HSE06 predicts that Ta at the Sn position in Sn1 Ti3 (Pm-3m, cubic) (1 in every 8 substituted) has an energy of substitution of 1.19 eV.
rVV10 gives a neutral missing Se atom (site 1 of 5) in ordered TiPtSe2.5Te1.5 (P3m1, trigonal) (36-atom supercell) a DOS near EF (about ±0.4 eV) of 0.501 states/eV per atom, a spin polarization P close to the Fermi level of 16.13 %, a net spin magnetic moment per cell of 2.225 Bohr magnetons and a highest spin magnetic moment among all atomic sites of 0.610 Bohr magnetons.
r²SCAN predicts that a neutral missing P atom (next to 3 B) in B3 Ga2 P5 (Imm2, orthorhombic) (30-atom supercell) has an average nearest-neighbor outward relaxation at the defect site of 0.129 Å and a largest atomic shift in the host crystal of 2.370 Å.
rVV10 predicts that SbVS4 (C2/m) has a magnetization M of 0.05 Bohr magnetons per atom.
r²SCAN gives Co2 La2 Si1 (R-3m, rhombohedral) a cell parameter a of 3.934 Å and a lattice parameter c of 26.16 Å.
PBEsol predicts that the (111) face of Cd3 Zr1 (Pm-3m, cubic) (d_slab = 7.5 Å) has a DOS near EF (about ±0.2 eV) of 0.988 states/eV per atom.
r²SCAN predicts that the (11-20) face of C4 Si1 Ta2 Ti1 (P3m1, trigonal) (d_slab = 8.2 Å) has a DOS near EF (about ±0.2 eV) of 0.380 states/eV per atom.
r²SCAN predicts that the (001) surface of Ti2Al (Pnma) (12.6 Å film) has a DOS near EF (about ±0.2 eV) of 0.848 states/eV per atom.
PBEsol predicts that orthorhombic perovskite CaVO3 has an atomic volume of 10.4 Å³/atom.
HSEsol predicts that P at the As position (site 1 of 7) in Al4 As7 In3 (Cm, monoclinic) (1 in every 21 substituted) has a calculated largest energy gap near the Fermi level of 1.388 eV and a calculated E_LUMO − E_HOMO of 1.388 eV.
HSE06 gives the (001) face of strontium molybdate (P21/c, monoclinic) (d_slab = 7.0 Å) a calculated minimum direct band gap of 5.617 eV.
PBEsol gives the (110) surface of MnAuCuAl (F-43m) (4.3 Å film) a specific surface energy of 1.42 J m⁻².
PBEsol gives a neutral missing N atom in As2 In5 N2 P1 (Imm2, orthorhombic) (vs. pure elements, 30 atoms/cell) a formation energy of 0.87 eV.
HISS predicts that SnZnSSe (P3m1) has a calculated minimum direct band gap of 2.029 eV and a directionally averaged hole effective mass (harmonic mean) of 0.411 m₀.
PBEsol predicts that the (100) face of rutile chromium dioxide (P42/mnm, tetragonal) (d_slab = 4.4 Å) has a work function Φ of 5.76 eV.
rVV10 predicts that Cd at the In position in In1 Pt2 Pu2 (P4/mbm, tetragonal) (1 in every 6 substituted) (remark: not the ground state) has a DOS near EF (about ±0.4 eV) of 2.432 states/eV per atom, a spin polarization P close to the Fermi level of 76.81 %, a net spin magnetic moment per cell of 63.76 Bohr magnetons and a highest spin magnetic moment among all atomic sites of 4.845 Bohr magnetons.